| crystal | space group | method | mean atomic volume [Å3/atom] |
|---|---|---|---|
| Nb1 Sb1 Si1 | P4/nmm | PET-MAD-S 1.6 (machine-learned potential) | 18.3 |
| In2 Lu3 O1 Sc3 | Fmm2 | MACE-MPA-0 (machine-learned potential) | 22.0 |
| Ag1 F4 Li3 Pb4 Te4 | I4̄2m | r²SCAN | 22.2 |
| As1 I6 Li2 Tl1 | R3̄ | PET-MAD-S 1.6 (machine-learned potential) | 38.9 |
| Ba3 O9 Ta2 Ti1 | P3̄m1 | HSE06 | 13.3 |
| Ge1 Rh1 Sc1 | P6̄2m | r²SCAN | 16.4 |
| Pb2 S1 Te1 | Pmmm | r²SCAN+rVV10 | 30.2 |
| Mo4 Ta1 W1 | Cmmm | PET-OMat-S (machine-learned potential) | 16.2 |
| AlSiS3 | P-31m | LDA | 18.6 |
| Au1 Br2 Cl2 Na5 | C2/m | SOGGA | 24.2 |
| Mg3 Mo1 N4 | C2/m | r²SCAN | 12.2 |
| Al1 Ge2 La1 | P3̄m1 | HSE06 | 23.0 |